Simulation summary

| Crystal | Symmetry | System | Method | Remark | Result |
|---|---|---|---|---|---|
| Ga3AsSb2 | P3m1, #156 | neutral Ga(As) center, 24-atom cell, μ_i = μ_i(pure element) | DFT (LDA) | doubtful: it includes the strain energy of another functional's geometry | defect formation energy 1.30 eV |
| 2H-WS2 | - | neutral S(W) center, 24-atom host supercell, W-rich regime | rev-vdW-DF2 | - | defect formation energy 7.15 eV |
| Mg3SSe2 | P-3m1, #164 | (10-10) facet, 13.1 Å thick film | DFT (LDA) | - | ionization energy 4.59 eV |
| TiNb4AlC2 | P-6m2, #187 | (11-20) facet, 6.1 Å thick film | vdW-DF-cx | - | density of states within about 0.2 eV of the Fermi energy 0.893 states/eV per atom |
| Pt4GeSi3 | Pm | neutral Pt vacancy (site 1 of 4), 32-atom cell | DFT-PBEsol | - | density of states within about 0.4 eV of the Fermi energy 0.266 states/eV per atom |
| FeCoNi | I4mm, #107 | (100) facet, 4.9 Å thick film | DFT-PBEsol | - | electron work function 4.55 eV |
| BiSb3Se3Te3 | Cm, #8 | neutral Sb(Se) center (next to 3 Sb), 30-site supercell | PBE0 | doubtful: the step to a band edge, which was taken from another method's bands, may not hold here | theoretical E_LUMO − E_HOMO 0.000 eV |
| SiO2 | - | (0001) slab, about 7 Å thick, with sulfur in place of the outermost oxygen | HSE06@PBE | - | theoretical lowest direct band-gap energy E_dir 4.196 eV |
| orthorhombic PdSe2 | Pbca, #61 | neutral Se(Pd) center, 24-atom host supercell, Pd-rich regime | rVV10 | - | defect formation energy 2.20 eV |
| AlB2N3 | I-4m2 | - | SevenNet-0 (machine-learned potential) | - | cell volume per atom 7.4 A^3/atom |
| Ge3H | - | isolated sheet, fluorine replacing the outermost hydrogen | MS2 | - | electron affinity (EA) 6.68 eV |
| Sc2AlN3 | P-3m1, #164 | neutral v(Sc) center (site 3 of 3), 48-site supercell | r2SCANh | doubtful: the moment doesn't fit the electron count, so bands are partly filled on this k-mesh | theoretical largest gap near E_F 1.411 eV; theoretical E_LUMO − E_HOMO 0.000 eV; total spin moment per cell 1.5 μ_B; largest single-site spin moment (m_max) 0.191 μ_B |